DFT results

When SnCdCu2Te2S2 [Fmm2] (+3% equibiaxial strain in (001)) is calculated with GGA-PBEsol, the average volume per atom is 25.3 Å³/atom.